Formula, System, Functional, Remark, Core-level Ti 2p binding-energy shift (relative to Ti on Zr's site at charge 0) [eV], Initial-state part of the Ti 2p shift (relative to Ti on Zr's site at charge 0) [eV], Final-state (screening) part of the Ti 2p shift (relative to Ti on Zr's site at charge 0) [eV]
monoclinic zirconium oxide, "Ti_Zr–Si_Zr center, charge 0, atom: Ti with 7 O at 1.87 to 2.38 Å and 1 Si at 2.87 Å, part of the defect", r²SCAN ΔSCF, "such values missed their lab check, which had only other elements", 0.03, 0.00, 0.03